splitting of adsorbed NbCl5 into adsorbed NbCl4 and one chlorine adatom on Si-terminated NbSi2(10-12) with silicon predeposited at an areal density of 13.7 atoms/nm², slab cell with a surface area of 1.53 nm² by harmonic transition-state theory on rev-vdW-DF2 (remark: this method missed its lab check on clean surfaces' barriers; the layer has a lower arrangement that the search missed; the surface itself rearranges; may be too fast, as any rise to the separated fragments isn't counted) => log10 of the reaction probability per incident gas molecule at 300 °C 0.0
wurtzite GaN [P63mc], Sn on Ga's site next to a vacancy of Ga, charge +1, spin 3/2, about Cs symmetry, nucleus: Ga with 4 N at 1.92 to 1.95 Å, 3.91 Å from the atom with the most spin, mean of 2 alike by DD-PBE0 on HSE06 geometries (remark: the ground state is unsure; the isotropic part lacks core polarization) => Fermi contact term for ⁶⁹Ga -34.4 MHz, axial hyperfine coupling constant b of ⁶⁹Ga (with A∥ = a + 2b) -0.45 MHz
HF-assisted peracetic acid oxidation of the Si–H bond in Si(SiH3)2(OH)-H in water (Si cluster model), 3 extra explicit H2O, preassociated etchant at 1 mol/L, multistep oxidation by r²SCAN-D4/SMD//B3LYP-D4 (remark: this method missed its lab check) => free energy of activation ΔG_act (25 °C, max. rise from reactants or any prior minimum) 58.2 kJ/mol, log10 of the pseudo-first-order Eyring rate constant per bond in s⁻¹ at 25 °C and 1 mol/L preassociated etchant 2.6
cubic CoSi [P213, cubic], one Br atom captured by the Si monovacancy, 7 Co and 6 Si around Br, counting Si vacancy formation relative to pure Si, Br supplied by HBr with loss of H2 by r²SCAN+rVV10 on rescaled r²SCAN geometries (remark: not checked against measurements) => E_sol (no ZPE) 6.03 eV, impurity solution energy after r2SCAN zero-point correction 6.03 eV
TaC [Fm-3m], free-standing 0.47 nm thick (110) film, 3 atomic layers by r²SCAN (remark: this method missed its lab check on elements' work functions; magnetic here, unlike the bulk, perhaps spuriously) => work function Φ 4.37 eV
wurtzite AlN [P63mc], B on Al's site next to a vacancy of N, net spin 0 μB at charge +1 and 1 μB at charge 0 by HSE (remark: such energies were too low in their lab check) => vertical emission energy for radiative electron capture at charge state +1 0.22 eV, vertical optical transition energy for electron ionization at q = 0 1.94 eV, vertical emission energy for recombination of a valence band hole with the defect in charge state 0 3.66 eV, vertical photoionisation energy for hole release from charge state +1 5.38 eV
bare TiN(100) surface, C atom (bonded to 2 F, and to N and Ti of the surface) of intact adsorbed CF2, coverage 0.86 × 10¹⁴ cm⁻² by RPBE ΔSCF on r²SCAN+rVV10 geometries (remark: its lab check passed, but had no case like this) => C 1s binding energy (referenced to the Fermi level, calibrated to one measured line) 287.88 eV
amorphous oxide with a metal composition of In:Ga:Zn = 5:1:6, O atom (bonded to 1 Ga and 2 Zn at 1.81 to 1.94 Å), quenched structure 6, no defects by HSE06 on r²SCAN geometries (remark: such values missed their lab check; a learned potential made the glass) => ¹⁷O quadrupole coupling constant (C_Q) 4.07 MHz
a single Co adatom on monolayer h-BN under 1.5% of biaxial tension by transition-state theory on r²SCAN+rVV10 (remark: this method missed its lab check on barriers; only a scale, as the barrier is under 3 kT) => hopping rate per path in the easiest direction at 400 °C 2.9e+11 s⁻¹
cubic ZrC [Fm-3m, cubic], Ti impurity, chemical potentials bounded by the elemental phases or spontaneous vacancy formation, competing compounds not considered by r²SCAN (remark: not checked against measurements) => activation energy for interstitial diffusion at equilibrium under Zr-rich conditions, referenced to the most stable site 8.12 eV, activation energy for interstitial diffusion at equilibrium under C-rich conditions, referenced to the most stable site 9.27 eV
indium gallium oxide (amorphous, 1 In per 5 Ga), In atom (bonded to 6 O at 2.16 to 2.25 Å), quenched structure 4, no defects by r²SCAN (remark: such values missed their lab check, which had only other elements; a learned potential made the glass) => C_Q (e²qQ/h) of ¹¹⁵In -120 MHz, electric field gradient asymmetry parameter 0.49
glassy Ga2O3, O atom (bonded to 3 Ga; 3.54 Å from the defect) at an O vacancy holding two H (charge +2; as one H on metal and a hydroxyl; the missing O was bonded to 3 Ga; nearest metals Ga at 1.9 Å, Ga at 2.3 Å, Ga at 2.5 Å, Ga at 2.7 Å and Ga at 2.9 Å) by HSE06 on r²SCAN geometries (remark: such values missed their lab check; a learned potential made the glass) => ¹⁷O quadrupole coupling constant (C_Q) 6.95 MHz
orthorhombic ordered Mg0.5Zn0.5O [Pmc21, orthorhombic], interstitial Na (Na_i), ordered structure, atoms exchanged with the bulk elements by rev-vdW-DF2 with HSE06 band edges (remark: a lower state may be missing; not checked against measurements) => formation energy with the Fermi level at midgap 0.37 eV, favoured charge state with the Fermi energy at the middle of the band gap 1 e
amorphous In-Ga-Zn oxide (In:Ga:Zn = 1:3:6), Zn atom (bonded to 4 O; 3.90 Å from the defect) at an O vacancy with one H 2.3 Å away (charge -1; as H on metal; the missing O was bonded to 1 Ga and 3 Zn; the metals nearest to the vacant site are Ga at 1.5 Å, Zn at 1.7 Å, Zn at 1.7 Å, Zn at 2.6 Å and In at 3.4 Å) by r²SCAN (remark: such values missed their lab check; a learned potential made the glass; metals trap two of the electrons, and in HSE06 such forms are almost never as stable as charge +1) => ⁶⁷Zn NQCC (C_Q) 20.4 MHz, electric field gradient asymmetry parameter 0.51
clean α-Al2O3(0001) surface, Cl atom (bonded to Al of the surface) of intact adsorbed SiH3Cl, coverage 0.73 × 10¹⁴ cm⁻² by r²SCAN on r²SCAN+rVV10 geometries (remark: partly dissociated, with a bond stretched by over 18%; at best metastable, as a reacted form is lower; a bond of the surface opens) => ground-state QTAIM charge of Cl -0.78 e, final-state Bader charge of Cl, including the core-hole charge 0.00 e, Bader electrons gained by the adsorbate upon core-hole creation (overestimates the charge transfer) 0.16
the gas-phase reaction Pt(CO)3(NH3) → Pt(CO)2(NH3) + CO by ωB97M-V//PBE0-D3(BJ) (remark: not checked against measurements) => reaction Gibbs free energy at 298 K and 1 bar 12 kJ/mol, reaction Gibbs free energy at 500 K and 1 bar -20 kJ/mol
monolayer Ga2S2Se in the α-In2Se3 structure with atomic sequence S–Ga–Se–Ga–S from bottom to top, in a form with sixfold metals and the middle anion off-centre, on the polar form's lattice by LDA (remark: not checked against measurements; the gap closes away from the polar form, so it's sensitive to the k-mesh) => energy relative to the polar phase 57.14 meV per 5-atom cell
wurtzite GaN alloyed with In at 16.7% of the cation sites, (0001)-oriented film at +2% biaxial strain, single Ga40In8N48 special quasirandom structure, lowest unconstrained polarization-switching path found for 48 formula units by r²SCAN+rVV10 (remark: not checked against measurements) => transition-state energy for polarization switching, relative to the initial polar state 107.0 meV per formula unit
gas-phase oxidative addition Mo(EtCp)2 + H2 → MoH2(EtCp)2 by ωB97X-D3(BJ) => activation entropy ΔS‡ at 298 K and 1 bar (triplet pathway, relative to isolated reactants) -100.7 J/(mol K), zero-point component of ΔH‡ for the S = 1 pathway vs. separated reactants 6.1 kJ/mol
Zr monomer at an A step (square microfacet) on Os(0001) by RPBE (remark: the same calculation in r2SCAN+rVV10 missed its lab check on barriers) => activation energy for adatom hopping on the upper terrace 0.367 eV, migration barrier along the step bottom, by hopping 0.692 eV, step-down diffusion barrier via the hopping mechanism, relative to the upper-edge site 0.647 eV, Schwoebel barrier for hopping over the step edge (descent saddle less terrace saddle) 0.623 eV, activation energy for step descent via the exchange mechanism, starting at the upper edge 0.924 eV, ES barrier for descent by exchange, E_saddle(step) − E_saddle(terrace) 0.901 eV
the third transition state in the aqueous cleavage of the Si-Ge bond of Si(OH)3-Ge(SiH3)3 (a cluster model of SiGe) by HF2⁻, 3 further explicit waters, etchant at 1 mol/L, associative path; at this point: H transfer by B3LYP-D4/C-PCM => distance between the central Si and the leaving Ge 4.079 Å, absolute value of the imaginary frequency 1273 1/cm
amorphous In-Zn oxide (In:Zn = 5:1), Zn atom (bonded to 5 O; 3.54 Å from the defect) at an O vacancy holding one H (charge -1; as H on metal; the missing O was bonded to 3 In; nearest metals In at 1.9 Å, In at 2.0 Å, In at 3.4 Å, In at 3.5 Å and Zn at 3.5 Å) by LAK on r²SCAN geometries (remark: such values missed their lab check; a learned potential made the glass; it may ionize in a larger cell; metals trap two of the electrons, and in HSE06 such forms are almost never as stable as charge +1) => ⁶⁷Zn NQCC (C_Q) -25.0 MHz
bare (-111)-oriented monoclinic ZrO2 surface, ordered monolayer of the phosphonic acid C7H9O3P (R-PO(OH)2 → RPO3H* + H*, R = benzyl, H* on a surface anion) by rev-vdW-DF2 (remark: this kind of calculation missed its lab check; at one density or more, a proton has passed between the heads, so the equation gives their average form; at one density or more, protons moved, so the layer isn't quite the equation's product) => grafting density that minimizes the energy per molecule (candidates 2.25 and 4.51) 2.25 molecules/nm²
Ga vacancy near the interface of SiO2 on the polar faces of Al0.25Ga0.75N, 0.8 Å into the Al0.25Ga0.75N from interface 1, the metal face, (0001), of Al0.25Ga0.75N against SiO2, at a site bonded to 3 N + 1 O by HISS (remark: one site in one model; includes a wider rearrangement of the stack; not converged with the cell's size; the same calculation in HSE06 missed its lab check) => -2/-3 trap level above the Al0.25Ga0.75N valence band edge 3.30 eV